{"formula": "SrPdSe2", "sg": "Cmcm, #63", "xc": "SevenNet-0 (machine-learned potential)", "volume [Å³/atom]": 26.2}
{"formula": "Cd2Hg3S3Se2", "sg": "Imm2, #44", "case": "neutral lithium interstitial defect, cell size N_atoms = 30", "xc": "HSE06", "calculated largest energy gap near the Fermi level [eV]": 0.634, "calculated energy separation between the highest filled and lowest empty states [eV]": 0.000}